Computed values

Ag solute at a Σ17 [001](410) symmetric tilt GB in fcc Cu, one solute atom per 0.79 nm² by PBEsol (remark: the same calculation in r2SCAN missed its lab check) -> impurity segregation energy from substitutional solution in bulk copper, energetically most favourable site (negative if bound) -0.84 eV